Computed values

| Formula | Symmetry | Theory | Al 3p electron count per atom (filled states) | Occupied Al 3p band center relative to the Fermi level [eV] |
|---|---|---|---|---|
| ordered CuGa1.5Al0.5 | P-4m2, #115 | r²SCAN | 2.1 | -3.95 |